First-principles data

At the r²SCAN level, LuWO4Cl(100) [P-1] (remark: perhaps lowered by a distortion) shows a surface energy of 0.66 J/m².

According to r²SCAN+U+rVV10, the (113) surface of Cu(NO3)2 [P41212] has a surface energy of 0.14 J/m².